DFT results

## Ru3Co [Pmm2]
MACE-MPA-0 (machine-learned potential) results
ΔHf: 0.1 eV atom⁻¹